Simulation summary

Formula  Symmetry  Case  Method  Result
LaHfRh2  P4/mmm  -  PBEsol  single-crystal elastic constant C13 106.0 GPa; single-crystal elastic constant C33 207.6 GPa; single-crystal elastic constant C44 22.48 GPa; Poisson's ratio from the Hill-averaged bulk and shear moduli 0.386; longitudinal wave speed cL in a polycrystal 3.948 km s⁻¹; transverse acoustic velocity vT in polycrystalline form 1.699 km s⁻¹
La2Sb  Pnma  (001) surface, 5.2 Å film  HSE06  DOS within ~0.2 eV of EF 1.420 states/eV per atom
AgS2  P2/c  -  HSE12s  calculated widest gap in the density of states around EF 1.352 eV; calculated HOMO-LUMO gap 0.000 eV
scheelite-type scandium orthovanadate  I4_1/a, no. 88  chromium substituting for vanadium, 1 in 4  r2SCAN  cell length a 4.841 angstrom; unit-cell parameter c 10.65 angstrom; doped-site bond distance d_avg, averaged over the 4 nearest neighbours 1.712 angstrom; relative change in mean atomic volume -0.121 %